Computed values

Calculations on Cu(C6H12NO4)(H2O)2⁺ (aq) (distorted octahedral, doublet, ligand bound by 2 alcohol OH, 1 amine N and 1 carboxyl O, protonated at coordinated alcohol O ×2; ligand, in any protonation state: bicinate) with B3LYP-D4/C-PCM with no outer waters yield a O-H bond length of the most positive H of 0.972 Å, a zero-point energy of 638.0 kJ/mol and a coordination number of Cu of 6.
Calculations on an N atom (in C8H19N2OW; bonded to C and W) of the adsorbed product of the step O-W(NtBu)2(NMe2)* + H2O → O-W(NtBu)2(OH)* + HNMe2 (earlier: W(NtBu)2(NMe2)2 binds at O-H and loses NMe2 as HNMe2) on non-crystalline InGaZnO4 carrying 6.9 OH per nm² of surface (coverage 0.86 × 10¹⁴ cm⁻²) with HSE06 ΔSCF on r2SCAN+rVV10 geometries (remark: not checked against measurements; one small patch, and a learned potential made the glass; the surface is metastable, as it has a lower form; the product may have lower forms) yield a core-level N 1s binding-energy shift (relative to N bonded to C and W in gaseous W(NtBu)2(NMe2)2) of 0.43 eV.
With rev-vdW-DF2, we obtain for HCOOH adsorbed on the MeCp-precovered Ir(111) surface (1.9 MeCp/nm²) (cell cross-section 1.61 nm^2) a shortest bond from adsorbate O to surface Ir of 2.26 Å, a longest O-C bond length within the adsorbate of 1.30 Å, a C-H bond length within the adsorbate of 1.10 Å and a O-H bond length within the adsorbate of 1.03 Å.
With DFT-r2SCAN, we obtain for an extra Ni atom in amorphous HfSiO4 (charge 0, mean over cells' lowest sites) (remark: a learned potential made the glass) a Bader charge of Ni of 0.26 e and a net spin moment of 0.0 μB.